r2SCAN+rVV10 run on amorphous Ta50Bi42Ti8 oxide (remark: a learned potential made the glass) finished: density (d) = 8.071 g/cm^3, E = 74.6 GPa, avg. CN of cations = 5.82, average bond length = 2.132 Å, formation energy per atom = -2.49 eV/atom
r2SCAN+rVV10 run on amorphous arsenic-phosphorus-selenium (50 at.% As, 8 at.% P and 42 at.% Se) (remark: a learned potential made the glass) finished: density (d) = 4.400 g/cm^3, E = 19.0 GPa, average CN = 2.59, average bond length = 2.427 Å, formation energy per atom = 0.0261 eV/atom
r2SCAN+rVV10 run on amorphous germanium-selenium (35 at.% Ge and 65 at.% Se) (remark: a learned potential made the glass) finished: density (d) = 4.230 g/cm^3, E = 16.1 GPa, average CN = 2.69, average bond length = 2.385 Å, formation energy per atom = -0.199 eV/atom
r2SCAN+rVV10 run on amorphous germanium-tellurium-selenium (16 at.% Ge, 34 at.% Te and 50 at.% Se) (remark: a learned potential made the glass) finished: density (d) = 4.814 g/cm^3, E = 16.6 GPa, average CN = 2.38, average bond length = 2.509 Å, formation energy per atom = -0.0459 eV/atom
r2SCAN+rVV10 run on a-Hf₂₅.₃Al₁₅.₅O₂₉.₆N₂₉.₆ (remark: a learned potential made the glass) finished: density (d) = 7.826 g/cm^3, E = 163 GPa, avg. CN of cations = 5.20, average bond length = 2.043 Å, formation energy per atom = -2.50 eV/atom
r2SCAN+rVV10 run on a-Si₃₀.₆P₂.₃O₆₇.₁ (remark: a learned potential made the glass) finished: density (d) = 2.269 g/cm^3, E = 62.6 GPa, avg. CN of cations = 3.99, average bond length = 1.617 Å, formation energy per atom = -2.90 eV/atom
r2SCAN+rVV10 run on a-Zr₁₈.₂Nb₁₀.₉La₂.₉O₆₈ (remark: a learned potential made the glass) finished: density (d) = 5.439 g/cm^3, E = 124 GPa, avg. CN of cations = 6.62, average bond length = 2.145 Å, formation energy per atom = -3.39 eV/atom
r2SCAN+rVV10 run on a-Si₁₉.₈Al₁₆.₂O₆₄ (remark: a learned potential made the glass) finished: density (d) = 2.572 g/cm^3, E = 87.5 GPa, avg. CN of cations = 4.16, average bond length = 1.701 Å, formation energy per atom = -3.03 eV/atom
r2SCAN+rVV10 run on a-In₁₈Zn₁₀.₂Sn₉W₂O₆₀.₉ (remark: a learned potential made the glass) finished: density (d) = 6.591 g/cm^3, E = 101 GPa, avg. CN of cations = 5.33, average bond length = 2.085 Å, formation energy per atom = -1.77 eV/atom
DFT-r2SCAN run on amorphous cobalt-iron-yttrium-boron alloy (67 at.% Co, 11 at.% Fe, 10 at.% Y and 12 at.% B) (remark: a learned potential made the glass) finished: density (d) = 7.611 g/cm^3, average CN = 12.0, average bond length = 2.559 Å, formation energy per atom = 0.0125 eV/atom
r2SCAN+rVV10 run on amorphous germanium-tellurium-selenium (5 at.% Ge, 80 at.% Te and 15 at.% Se) (remark: a learned potential made the glass) finished: density (d) = 5.511 g/cm^3, E = 18.7 GPa, average CN = 2.30, average bond length = 2.744 Å, formation energy per atom = 0.0863 eV/atom
DFT-r2SCAN run on amorphous Fe₅Co₄B alloy (remark: a learned potential made the glass) finished: density (d) = 7.961 g/cm^3, average CN = 12.6, average bond length = 2.504 Å, formation energy per atom = 0.0471 eV/atom